Simulation summary

Crystal & Space group & System & Functional & Result \\
\hline
GeSb & Pmna & - & DFT-r2SCAN & ρ 6.661 g/cm³; average nearest-neighbor distance ⟨dNN⟩ 2.833 Å; a-axis lattice constant 5.589 Å; b 21.95 Å; lattice parameter c 3.161 Å; mean Ge-site bond distance (CN = 6) 2.828 Å \\
α-CF₄ & C2/c & +0.5% biaxial strain in the (001) plane & MN12-SX & calculated VBM–CBM gap 11.80 eV \\